formula	symmetry	measured	theory	remark	calculated energy gap [eV]
GeTe	Fmmm	GeTe (amorphous): optical gap 0.7 eV (298 K, Tauc gap)	vdW-DF	doubtful: it relaxed to a cell whose proportions differ from the given one's by over 8%	0.71